With r2SCAN, we obtain for the (110) surface of MgPtCuIn in F-43m (6.7 Å film) a work function Φ of 4.32 eV.